Simulation summary

r2SCAN+rVV10 predicts that one Nb atom adsorbed on a monolayer of h-BN has a distance to the nearest B atom (at the easiest hop's saddle) of 2.52 Å, a height above the clean surface's outermost atom (at the easiest hop's saddle) of 2.37 Å, a Bader charge (at the easiest hop's saddle) of 0.21 e and a magnitude of its Hirshfeld spin moment (at the easiest hop's saddle) of 4.32 μB.